Calculated properties

r2SCAN predicts that Cu3VTe2Se2 (space group Cmm2) has a mass density of 5.73 g/cc, an E_hull (compound itself excluded from the hull) of 2 meV per atom and a crystal binding energy relative to isolated atoms of 3.68 eV/atom.